DFT results

According to ωB97M-V//r2SCAN+rVV10, tricarbonyl(trimethylenemethane)ruthenium adsorbed on a full inhibitor layer of aniline (bound by aniline → C6H6N* + H*; 1.7 per nm²), less one molecule per cell, on clean amorphous HfO2 (1.19 nm² surface unit cell) (remark: not checked against measurements; one patch of a glass that a learned potential made; the reference layer relaxed to a lower form) has a ΔE_ads for the molecularly adsorbed state (negative = stable) of -1.13 eV.
At the r2SCAN+rVV10 level, tricarbonyl(trimethylenemethane)ruthenium adsorbed on a full inhibitor layer of iodoethane (bound by EtI → C2H5* + I*; 1.7 per nm²), less one molecule per cell, on TiN (100), bare (1.78 nm² surface unit cell) (remark: not checked against measurements; a better pose may have been missed; its electronic state is in doubt) shows a ΔE_ads for the molecularly adsorbed state (negative = stable) of -1.16 eV.
According to rev-vdW-DF2//r2SCAN+rVV10, MoO2Br2 adsorbed on a full inhibitor layer of aniline (bound by aniline → C6H6N* + ½ H2; 2.7 per nm²), less one molecule per cell, on bare W(110) (1.48 nm² cell) (remark: not checked against measurements) has a ΔE_ads for the molecularly adsorbed state (negative = stable) of -5.27 eV.
At the rev-vdW-DF2//r2SCAN+rVV10 level, (2,4-dimethylpentadienyl)(ethylcyclopentadienyl)ruthenium adsorbed on a full inhibitor layer of butanethiol (bound by BuSH → C4H9S* + ½ H2; 6.1 per nm²), less one molecule per cell, on clean copper (111) surface (1.48 nm² surface unit cell) (remark: not checked against measurements) shows a ΔE_ads for the molecularly adsorbed state (negative = stable) of -0.54 eV.